Within PBE, BaHfS3 in Pm-3m is found to have a lattice constant a of 5.011 Å.

Sc7AlN8 in Cmmm was studied in LDA, where its lattice constant a equals 6.209 Å, its b-axis lattice constant equals 17.57 Å and its c lattice constant equals 3.110 Å.

Within LDA, a slab model of the (100) surface of palladium platinum cobalt oxide (Pd2PtCo3O6) (≈13-Å-thick layer, indices in the ordered crystal's lattice basis) is found to have a lattice constant a of 2.779 Å, a b-axis lattice constant of 6.662 Å, a mean nearest-neighbour distance of 1.844 Å and a thickness d from the bottommost to the topmost atom of 12.18 Å.

Within PBE+D3(BJ), an As atom occupying a Se lattice site (As_Se) (site 2 of 4) in trigonal WSSe in P3m1 (As doping level: 25%) is found to have a lattice constant a of 3.198 Å, a c lattice constant of 24.86 Å, an average bond length at the dopant site (3 nearest neighbors) of 2.615 Å and a volume change per atom of -1.352 %.

A S atom occupying a N lattice site (S_N) in tetragonal Hf2CN in P4/mmm (S doping level: 25%) was studied in r2SCAN, where its lattice constant a equals 3.296 Å, its c lattice constant equals 4.649 Å, its average bond length at the dopant site (6 nearest neighbors) equals 2.453 Å and its volume change per atom equals 5.667 %.

hexagonal Ge3Si3N8 in P-6 was studied in PBE, where its lattice constant a equals 7.915 Å and its c lattice constant equals 3.026 Å.

hexagonal cesium titanium bromide (CsTiBr3) in P6_3/mmc was studied in PBEsol, where its lattice constant a equals 7.685 Å, its c lattice constant equals 5.851 Å, its density equals 4.666 g/cm3, its mean nearest-neighbour distance equals 2.846 Å and its average nearest-neighbor distance around Ti (CN = 8) equals 2.708 Å. Measurements on it find a = 7.64, c = 6.16 Å (hexagonal).

An Al atom occupying an In lattice site (Al_In) in trigonal InGa3Se3S in P3m1 (1/4 substitution) was studied in PBE+D3(BJ), where its lattice constant a equals 3.779 Å, its c lattice constant equals 15.91 Å, its average bond length at the dopant site (4 nearest neighbors) equals 2.444 Å and its volume change per atom equals -0.988 %.

A Si atom occupying a Ga lattice site (Si_Ga) (site 1 of 3) in trigonal Ga3AlN3P in P3m1 (Si doping level: 8.33%) was studied in PBEsol, where its lattice constant a equals 3.315 Å, its c lattice constant equals 11.04 Å, its average bond length at the dopant site (3 nearest neighbors) equals 1.839 Å and its volume change per atom equals -0.486 %.

A Ti atom occupying a Mn lattice site (Ti_Mn) in orthorhombic manganese niobium oxide (MnNbO4) in Cmmm (1/4 substitution) was studied in PBE (remark: not the ground state), where its lattice constant a equals 6.575 Å, its b-axis lattice constant equals 6.896 Å, its c lattice constant equals 3.033 Å, its average bond length at the dopant site (4 nearest neighbors) equals 1.955 Å and its volume change per atom equals -1.541 %.

IrCoCuAl3 in P4mm was studied in r2SCAN, where its lattice constant a equals 2.926 Å and its c lattice constant equals 8.836 Å.

Within PBEsol, Cl substituting for O (site 6 of 6) in Ba2SrTi3O9 in P4mm (5.56% Cl) is found to have a lattice constant a of 3.956 Å, a c lattice constant of 12.33 Å, an average nearest-neighbor distance at the doped site of 2.359 Å and a volume change per atom of 3.159 %.